Crystal & Symmetry & Functional & Bulk elastic modulus [GPa] \\
\hline
rhombohedral Cd$_7$S$_5$Se$_2$ & R3m, #160 & PET-OMAD-S (machine-learned potential) & 58 \\
orthorhombic In$_2$Al$_3$As$_3$P$_2$ & Imm2, #44 & PBEsol & 70 \\
trigonal LaAg$_2$InO$_4$ & P$\bar{3}$m1, #164 & PBEsol & 105 \\
Ti2FeIr2PtAl2 & P-4m2 & MACE-MPA-0 (machine-learned potential) & 218 \\
TaNb2SiC4 & P3m1 & PET-OMat-S (machine-learned potential) & 190 \\
monoclinic YNbO$_4$ (yttrium orthoniobate) & P2/c, #13 & PBEsol & 161 \\
Ba2MgRh & R3m & MACE-MPA-0 (machine-learned potential) & 12 \\
rhombohedral MgAl$_2$GeO$_6$ & R3, #146 & SevenNet-l3i5 (machine-learned potential) & 196 \\
monoclinic CaSnBr$_4$ & C2/m, #12 & rVV10 & 18 \\
Cd2SnGeAs4 & I-42m & PET-MAD-S 1.6 (machine-learned potential) & 57 \\
tetragonal Ta$_3$NbMo$_2$ & P4/mmm, #123 & PBEsol & 224 \\
hexagonal Ti$_6$BP$_2$ & P$\bar{6}$2m, #189 & MACE-MPA-0 (machine-learned potential) & 165 \\